At the r2SCAN level, Cu1 Ti3 in Pm-3n, no. 223 (remark: the magnetic order is undecided) shows a magnetic moment of 0.0 μB per atom.